[r²SCAN] N solute at the Σ9 (111)/(1̄1̄5)[11̄0] asymmetric tilt GB in fcc Cu, one solute atom per 1.00 nm² (remark: this method missed its lab check): minimum segregation energy over all sites, relative to an interstitial site in bulk Cu (negative if bound) = -0.51 eV